yttrium chromium oxide Y₂Cr₂O₇ (I4₁/a)
functional: r2SCAN+U
bulk modulus B: 209 GPa